Crystal  Space group  Functional  Elastic constant (C44) [GPa]  Elastic constant (C55) [GPa]  Elastic constant (C66) [GPa]  Elastic constant (C15) [GPa]  Elastic constant (C25) [GPa]  Elastic constant (C35) [GPa]
La-Cu-Zn compound La2CuZn2  #12  DFT-r2SCAN  22.6  10.9  11.9  0.1  3.2  -6.4